{"formula": "chalcopyrite silver gallium sulfide", "measured": "formation enthalpy = -302.8 kJ/mol (298 K, EMF)", "xc": "DFT (PBE)", "formation energy [eV per atom]": -0.51}
{"formula": "GeSb8Si3Zn4", "sg": "P-4, no. 81", "xc": "r2SCAN meta-GGA", "remark": "doubtful: it includes the strain energy of another functional's geometry", "formation energy [eV per atom]": -0.02}
{"formula": "Pb3STe2", "sg": "P-3m1, no. 164", "xc": "PET-OMAD-S (machine-learned potential)", "formation energy [eV per atom]": -0.42}
{"formula": "FeNi2O3", "sg": "P-3m1, no. 164", "xc": "DFT (PBE)", "remark": "doubtful", "formation energy [eV per atom]": -0.64}
{"formula": "HfGeSi2O8", "sg": "Cmm2", "xc": "AM05", "formation energy [eV per atom]": -2.48}
{"formula": "Al3O6Y", "sg": "R3, no. 146", "xc": "r2SCAN+D3(BJ)", "formation energy [eV per atom]": -3.42}
{"formula": "HfSi4Ti2V", "sg": "Pmm2, no. 25", "xc": "RPBE", "remark": "doubtful: it includes the strain energy of another functional's geometry", "formation energy [eV per atom]": -0.40}
{"formula": "LiMnNbO4", "sg": "P4322", "xc": "LAK", "remark": "doubtful: it includes the strain energy of another functional's geometry", "formation energy [eV per atom]": -2.58}
{"formula": "SiC (silicon carbide)", "sg": "P63/mmc, no. 194", "measured": "SiC (phase not stated): formation enthalpy = -65.3 kJ/mol (298 K)", "xc": "DFT-LDA", "formation energy [eV per atom]": 0.52}
{"formula": "LaNiZn", "sg": "P-62m, no. 189", "xc": "DFT-LDA", "formation energy [eV per atom]": -0.32}
{"formula": "HfMn2O4", "sg": "P4122, no. 91", "xc": "PBE+U", "formation energy [eV per atom]": -2.86}
{"formula": "Hg3SSe2", "sg": "I-4m2, no. 119", "xc": "SevenNet-0 (machine-learned potential)", "formation energy [eV per atom]": -0.18}
{"formula": "monoclinic copper germanium sulfide", "sg": "Cc, no. 9", "measured": "formation enthalpy = -226 kJ/mol (298 K, EMF)", "xc": "SevenNet-0 (machine-learned potential)", "formation energy [eV per atom]": -0.33}
{"formula": "AlIn2N2Sb", "sg": "I-4m2, no. 119", "xc": "DFT (PBE)", "formation energy [eV per atom]": -0.21}
{"formula": "WTaGe2Si2", "sg": "P4mm", "xc": "SCAN", "formation energy [eV per atom]": -0.17}
{"formula": "CdZnSSe", "sg": "P3m1", "xc": "r2SCAN meta-GGA", "remark": "doubtful: it includes the strain energy of another functional's geometry", "formation energy [eV per atom]": -0.83}